DFT results

With r2SCAN meta-GGA, we obtain for an O atom (neighbours Zn at 1.88 Å (which has 4 O), In at 2.07 Å (4 O), In at 2.18 Å (5 O); 3.01 Å from the defect) at an O vacancy with one H 2.6 Å away (charge 0; as H on metal; the missing O was bonded to 4 In; the metals nearest to the vacant site are In at 2.1 Å, In at 2.2 Å, In at 2.6 Å, In at 2.7 Å and Ga at 3.6 Å) in InGaZnO4 (amorphous, low density, 5.53 g/cm³) (remark: a learned potential made the glass; this form is never the stable one in HSE06) a net s spin on the atom (in its PAW sphere) of 0.003 electrons and a net p spin on the atom (in its PAW sphere) of 0.055 electrons.